Simulation summary

Compound, Case, Functional, Remark, Result
solid Al2(C5H10N)2(Me)4 (C5H10N has SMILES [NH-]C1CCCC1), "molecular crystal, space group P41212, 4 formula units per primitive cell", PBE0-D4//rev-vdW-DF2, "the same calculation in rev-vdW-DF2 missed its lab check on differences between like compounds; melting and decomposition are ignored; this method overstates metal-organics' vapor pressures, on average over tenfold", decimal logarithm of the saturated vapour pressure in Pa at 25 °C -0.5; decimal logarithm of the saturated vapour pressure in Pa at 100 °C 3.2; decimal logarithm of the saturated vapour pressure in Pa at 150 °C 4.9; decimal logarithm of the saturated vapour pressure in Pa at 200 °C 6.2; temperature at which the vapour pressure of the solid reaches 1 Torr 348 K
solid Sn(C7H5O2)2(Me)2 (C7H5O2 has SMILES O=c1cccccc1[O-]), "molecular crystal, space group P21/c, 4 formula units per primitive cell", rev-vdW-DF2, "this method missed its lab check on differences between like compounds; melting and decomposition are ignored; this method overstates metal-organics' vapor pressures, on average over tenfold; this functional's sublimation energies depend on the pseudopotentials", decimal logarithm of the saturated vapour pressure in Pa at 25 °C -5.2; decimal logarithm of the saturated vapour pressure in Pa at 125 °C 0.6; decimal logarithm of the saturated vapour pressure in Pa at 175 °C 2.4; decimal logarithm of the saturated vapour pressure in Pa at 225 °C 3.9; temperature at which the vapour pressure of the solid reaches 1 Torr 439 K
solid Sc(C5HMe4)3 (C5HMe4 has SMILES Cc1c(C)c(C)[cH-]c1C), "molecular crystal, space group R-3, 2 formula units per primitive cell, hypothetical packing copied from the Lu analogue", r²SCAN-D4//rev-vdW-DF2, "the same calculation in rev-vdW-DF2 missed its lab check on differences between like compounds; melting and decomposition are ignored; this method overstates metal-organics' vapor pressures, on average over tenfold", decimal logarithm of the saturated vapour pressure in Pa at 25 °C -4.9; decimal logarithm of the saturated vapour pressure in Pa at 175 °C 2.6; decimal logarithm of the saturated vapour pressure in Pa at 225 °C 4.0; decimal logarithm of the saturated vapour pressure in Pa at 275 °C 5.2; temperature at which the vapour pressure of the solid reaches 1 Torr 435 K
solid Fe(C5F5)(C5H5) (C5F5 has SMILES Fc1c(F)c(F)[c-](F)c1F), "molecular crystal, space group P21/m, 2 formula units per primitive cell", rev-vdW-DF2, "this method missed its lab check on differences between like compounds; melting and decomposition are ignored; this method overstates metal-organics' vapor pressures, on average over tenfold; this functional's sublimation energies depend on the pseudopotentials", decimal logarithm of the saturated vapour pressure in Pa at 0 °C 0.0; decimal logarithm of the saturated vapour pressure in Pa at 25 °C 1.2; decimal logarithm of the saturated vapour pressure in Pa at 50 °C 2.2; decimal logarithm of the saturated vapour pressure in Pa at 100 °C 3.8; temperature at which the vapour pressure of the solid reaches 1 Torr 320 K
solid Mo(C2HF2N)(CO)5 (C2HF2N has SMILES [C-]#[N+]C(F)F), "molecular crystal, space group P-1, 2 formula units per primitive cell, hypothetical packing copied from the Cr analogue", r²SCAN-D4//rev-vdW-DF2, "the same calculation in rev-vdW-DF2 missed its lab check on differences between like compounds; melting and decomposition are ignored; this method overstates metal-organics' vapor pressures, on average over tenfold; a very soft mode may overstate the entropy and pressure", decimal logarithm of the saturated vapour pressure in Pa at -25 °C 0.8
solid Ru(C5Me5)(CO)2Cl, "molecular crystal, space group P-1, 2 formula units per primitive cell, an ordered model of a disordered crystal", r²SCAN+rVV10//rev-vdW-DF2, the same calculation in rev-vdW-DF2 missed its lab check on differences between like compounds; melting and decomposition are ignored, decimal logarithm of the saturated vapour pressure in Pa at 25 °C -4.1; decimal logarithm of the saturated vapour pressure in Pa at 75 °C -1.2; decimal logarithm of the saturated vapour pressure in Pa at 125 °C 1.0; decimal logarithm of the saturated vapour pressure in Pa at 175 °C 2.7; temperature at which the vapour pressure of the solid reaches 1 Torr 429 K
solid Er(iPr-guan)3, "molecular crystal, space group P-1, 2 formula units per primitive cell", r²SCAN+rVV10//rev-vdW-DF2, the same calculation in rev-vdW-DF2 missed its lab check on differences between like compounds; melting and decomposition are ignored, decimal logarithm of the saturated vapour pressure in Pa at 25 °C -8.9; decimal logarithm of the saturated vapour pressure in Pa at 150 °C -0.9; decimal logarithm of the saturated vapour pressure in Pa at 200 °C 1.1; decimal logarithm of the saturated vapour pressure in Pa at 250 °C 2.7; temperature at which the vapour pressure of the solid reaches 1 Torr 503 K
solid Hf2(acac)2(OiPr)6, "molecular crystal, space group P-1, 1 formula unit per primitive cell, hypothetical packing copied from the Zr analogue", r²SCAN+rVV10//rev-vdW-DF2, the same calculation in rev-vdW-DF2 missed its lab check on differences between like compounds; melting and decomposition are ignored, decimal logarithm of the saturated vapour pressure in Pa at 25 °C -7.6; decimal logarithm of the saturated vapour pressure in Pa at 100 °C -1.6; decimal logarithm of the saturated vapour pressure in Pa at 150 °C 1.3; decimal logarithm of the saturated vapour pressure in Pa at 200 °C 3.5; temperature at which the vapour pressure of the solid reaches 1 Torr 441 K
solid Mg2(dmamp)2(acac)2, "molecular crystal, space group P-1, 1 formula unit per primitive cell", r²SCAN-D4//rev-vdW-DF2, "the same calculation in rev-vdW-DF2 missed its lab check on differences between like compounds; melting and decomposition are ignored; this method overstates metal-organics' vapor pressures, on average over tenfold", decimal logarithm of the saturated vapour pressure in Pa at 100 °C 1.7
solid Cu2(C7H12N3)2 (C7H12N3 has SMILES C1CN=C2[N-]CCCN2C1), "molecular crystal, space group P21/c, 2 formula units per primitive cell", r²SCAN-D4//rev-vdW-DF2, "the same calculation in rev-vdW-DF2 missed its lab check on differences between like compounds; melting and decomposition are ignored; this method overstates metal-organics' vapor pressures, on average over tenfold", decimal logarithm of the saturated vapour pressure in Pa at 250 °C 0.4
crystalline SbBr3, "molecular crystal, space group Pnma, 4 formula units per primitive cell", r²SCAN-D4//rev-vdW-DF2, the same calculation in rev-vdW-DF2 missed its lab check on differences between like compounds; melting and decomposition are ignored; the crystal's vibrations may need more k-points, decimal logarithm of the saturated vapour pressure in Pa at 25 °C 2.4; decimal logarithm of the saturated vapour pressure in Pa at 50 °C 3.3; decimal logarithm of the saturated vapour pressure in Pa at 100 °C 4.7; decimal logarithm of the saturated vapour pressure in Pa at 150 °C 5.8; temperature at which the vapour pressure of the solid reaches 1 Torr 293 K
solid Fe(C10H14O2)(CO)3 (C10H14O2 has SMILES CC(=O)OC1=CC(C)(C)CC=C1), "molecular crystal, space group P-1, 2 formula units per primitive cell", PBE0-D4//rev-vdW-DF2, "the same calculation in rev-vdW-DF2 missed its lab check on differences between like compounds; melting and decomposition are ignored; this method overstates metal-organics' vapor pressures, on average over tenfold", decimal logarithm of the saturated vapour pressure in Pa at 25 °C 1.9; decimal logarithm of the saturated vapour pressure in Pa at 75 °C 4.0; decimal logarithm of the saturated vapour pressure in Pa at 125 °C 5.6; temperature at which the vapour pressure of the solid reaches 1 Torr 304 K
solid Mo(C5H8N2)(CO)5 (C5H8N2 has SMILES Cn1[c-][n+](C)cc1), "molecular crystal, space group Cc, 4 formula units per primitive cell, hypothetical packing copied from the Cr analogue", PBE0-D4//rev-vdW-DF2, "the same calculation in rev-vdW-DF2 missed its lab check on differences between like compounds; melting and decomposition are ignored; this method overstates metal-organics' vapor pressures, on average over tenfold", decimal logarithm of the saturated vapour pressure in Pa at 25 °C 0.5; decimal logarithm of the saturated vapour pressure in Pa at 75 °C 3.0; decimal logarithm of the saturated vapour pressure in Pa at 125 °C 4.8; temperature at which the vapour pressure of the solid reaches 1 Torr 329 K
solid Fe(C10H12O)(CO)3 (C10H12O has SMILES CC(=O)C=CC1=CCCC=C1), "molecular crystal, space group P21/c, 4 formula units per primitive cell", PBE0-D4//rev-vdW-DF2, "the same calculation in rev-vdW-DF2 missed its lab check on differences between like compounds; melting and decomposition are ignored; this method overstates metal-organics' vapor pressures, on average over tenfold", decimal logarithm of the saturated vapour pressure in Pa at 25 °C 0.2; decimal logarithm of the saturated vapour pressure in Pa at 75 °C 2.6; decimal logarithm of the saturated vapour pressure in Pa at 125 °C 4.4; decimal logarithm of the saturated vapour pressure in Pa at 175 °C 5.8; temperature at which the vapour pressure of the solid reaches 1 Torr 336 K
solid Fe(C8H7F3NOS)2 (C8H7F3NOS has SMILES Cc1nc(C=C([O-])C(F)(F)F)sc1C), "molecular crystal, space group C2/c, 4 formula units per primitive cell", rev-vdW-DF2, "this method missed its lab check on differences between like compounds; melting and decomposition are ignored; this method overstates metal-organics' vapor pressures, on average over tenfold; this functional's sublimation energies depend on the pseudopotentials", decimal logarithm of the saturated vapour pressure in Pa at 25 °C -8.2; decimal logarithm of the saturated vapour pressure in Pa at 150 °C -0.1; decimal logarithm of the saturated vapour pressure in Pa at 200 °C 1.9; decimal logarithm of the saturated vapour pressure in Pa at 250 °C 3.5; temperature at which the vapour pressure of the solid reaches 1 Torr 479 K
solid Pd(C8H11O2)2 (C8H11O2 has SMILES CC(=O)C1=C([O-])CCCC1), "molecular crystal, space group Pbca, 4 formula units per primitive cell", r²SCAN+rVV10//rev-vdW-DF2, the same calculation in rev-vdW-DF2 missed its lab check on differences between like compounds; melting and decomposition are ignored, decimal logarithm of the saturated vapour pressure in Pa at 25 °C -12.1; decimal logarithm of the saturated vapour pressure in Pa at 225 °C -0.2; decimal logarithm of the saturated vapour pressure in Pa at 275 °C 1.4; decimal logarithm of the saturated vapour pressure in Pa at 325 °C 2.8; temperature at which the vapour pressure of the solid reaches 1 Torr 573 K
solid Bi2(Et)4Te, "molecular crystal, space group P43212, 4 formula units per primitive cell", PBE0-D4//rev-vdW-DF2, "the same calculation in rev-vdW-DF2 missed its lab check on differences between like compounds; melting and decomposition are ignored; this method overstates metal-organics' vapor pressures, on average over tenfold; a very soft mode may overstate the entropy and pressure", decimal logarithm of the saturated vapour pressure in Pa at 25 °C -4.9; decimal logarithm of the saturated vapour pressure in Pa at 100 °C -0.2; decimal logarithm of the saturated vapour pressure in Pa at 150 °C 1.9; decimal logarithm of the saturated vapour pressure in Pa at 200 °C 3.6; temperature at which the vapour pressure of the solid reaches 1 Torr 428 K
solid Cd2(S2CNEt2)4, "molecular crystal, space group P21/c, 2 formula units per primitive cell", rev-vdW-DF2, "this method missed its lab check on differences between like compounds; melting and decomposition are ignored; this method overstates metal-organics' vapor pressures, on average over tenfold; this functional's sublimation energies depend on the pseudopotentials", decimal logarithm of the saturated vapour pressure in Pa at 200 °C 0.1
solid C9H19BN2 (SMILES [BH3-]c1n(C(C)C)cc[n+]1C(C)C), "molecular crystal, space group P21/c, 4 formula units per primitive cell", r²SCAN-D4//rev-vdW-DF2, the same calculation in rev-vdW-DF2 missed its lab check on differences between like compounds; melting and decomposition are ignored; a very soft mode may overstate the entropy and pressure, decimal logarithm of the saturated vapour pressure in Pa at 25 °C 0.1; decimal logarithm of the saturated vapour pressure in Pa at 50 °C 1.4; decimal logarithm of the saturated vapour pressure in Pa at 100 °C 3.6; decimal logarithm of the saturated vapour pressure in Pa at 150 °C 5.2; temperature at which the vapour pressure of the solid reaches 1 Torr 338 K
"solid Al2(C4H11OSi)2(CH2SiMe3)4 (C4H11OSi has SMILES C[Si](C)(C)C[O-], CH2SiMe3 has SMILES C[Si](C)(C)[CH2-])", "molecular crystal, space group P-1, 2 formula units per primitive cell, hypothetical packing copied from the Ga analogue", rev-vdW-DF2, "this method missed its lab check on differences between like compounds; melting and decomposition are ignored; this method overstates metal-organics' vapor pressures, on average over tenfold; this functional's sublimation energies depend on the pseudopotentials", decimal logarithm of the saturated vapour pressure in Pa at 25 °C -8.7; decimal logarithm of the saturated vapour pressure in Pa at 150 °C -0.1; decimal logarithm of the saturated vapour pressure in Pa at 200 °C 2.0; decimal logarithm of the saturated vapour pressure in Pa at 250 °C 3.7; temperature at which the vapour pressure of the solid reaches 1 Torr 476 K
"solid Cr(C7H8)(C7H5N) (C7H8 has SMILES Cc1ccccc1, C7H5N has SMILES N#Cc1ccccc1)", "molecular crystal, space group Pbca, 8 formula units per primitive cell", PBE0-D4//rev-vdW-DF2, "the same calculation in rev-vdW-DF2 missed its lab check on differences between like compounds; melting and decomposition are ignored; this method overstates metal-organics' vapor pressures, on average over tenfold", decimal logarithm of the saturated vapour pressure in Pa at 25 °C -1.0; decimal logarithm of the saturated vapour pressure in Pa at 75 °C 1.4; decimal logarithm of the saturated vapour pressure in Pa at 125 °C 3.2; decimal logarithm of the saturated vapour pressure in Pa at 175 °C 4.6; temperature at which the vapour pressure of the solid reaches 1 Torr 367 K
Ga(CH3COCHCOCH3)3 in solid form, "molecular crystal, space group P21/c, 4 formula units per primitive cell, hypothetical packing copied from the Al analogue", r²SCAN+rVV10//rev-vdW-DF2, the same calculation in rev-vdW-DF2 missed its lab check on differences between like compounds; melting and decomposition are ignored; a very soft mode may overstate the entropy and pressure, decimal logarithm of the saturated vapour pressure in Pa at 75 °C -1.3; decimal logarithm of the saturated vapour pressure in Pa at 125 °C 1.4
solid C7H20BNSi (SMILES [BH3-][N+]1([Si](C)(C)C)CCCC1), "molecular crystal, space group P21/c, 4 formula units per primitive cell", rev-vdW-DF2, this method missed its lab check on differences between like compounds; melting and decomposition are ignored; this functional's sublimation energies depend on the pseudopotentials, decimal logarithm of the saturated vapour pressure in Pa at 25 °C -1.2; decimal logarithm of the saturated vapour pressure in Pa at 50 °C 0.2; decimal logarithm of the saturated vapour pressure in Pa at 100 °C 2.3; decimal logarithm of the saturated vapour pressure in Pa at 150 °C 3.9; temperature at which the vapour pressure of the solid reaches 1 Torr 370 K